DFT results

amorphous InGaZnO4 of low density (5.24 g/cm³), O atom (bonded to 2 In and 1 Ga; 3.70 Å from the defect) at interstitial H (charge -1; as a hydroxyl; nearest metals Zn at 2.3 Å, Zn at 2.6 Å, In at 2.9 Å, In at 3.0 Å and In at 3.3 Å) | r2SCAN meta-GGA (remark: such values missed their lab check; a learned potential made the glass; metals trap two of the electrons, and in HSE06 such forms are almost never as stable as charge +1) | nuclear quadrupole coupling constant C_Q of ¹⁷O: 4.62 MHz | asymmetry parameter of the nuclear quadrupole interaction: 0.87
amorphous Ga-Zn mixed oxide with a molar Ga-to-Zn ratio of 1:1, O atom (bonded to 1 Ga and 2 Zn; 3.68 Å from the defect) at an O vacancy holding two H (charge 0; as two H on metals; the missing O was bonded to 2 Ga and 1 Zn; nearest metals Ga at 1.8 Å, Zn at 1.9 Å, Ga at 2.2 Å, Zn at 3.2 Å and Ga at 3.2 Å) | r2SCAN meta-GGA (remark: such values missed their lab check; a learned potential made the glass) | nuclear quadrupole coupling constant C_Q of ¹⁷O: 5.45 MHz | asymmetry parameter of the nuclear quadrupole interaction: 0.54
a-InGaZnO (In:Ga:Zn = 1:1:4), O atom (bonded to 2 Ga and 1 Zn; 3.71 Å from the defect) at an O vacancy (charge +2; the missing O was bonded to 2 In, 1 Ga and 1 Zn; nearest metals In at 1.9 Å, Zn at 2.0 Å, Ga at 2.4 Å, In at 2.6 Å and Zn at 3.2 Å) | HSE06 on r²SCAN geometries (remark: such values missed their lab check; a learned potential made the glass) | nuclear quadrupole coupling constant C_Q of ¹⁷O: 5.14 MHz
amorphous In-Zn mixed oxide with a molar In-to-Zn ratio of 1:1, O atom (bonded to 3 In and 1 Zn; 3.63 Å from the defect) at interstitial H (charge -1; as H on metal; nearest metals Zn at 1.8 Å, In at 1.9 Å, Zn at 2.0 Å, Zn at 3.0 Å and In at 3.1 Å) | r2SCAN meta-GGA (remark: such values missed their lab check; a learned potential made the glass; it may ionize in a larger cell; usually not the lowest form at this charge) | nuclear quadrupole coupling constant C_Q of ¹⁷O: 1.87 MHz | asymmetry parameter of the nuclear quadrupole interaction: 0.55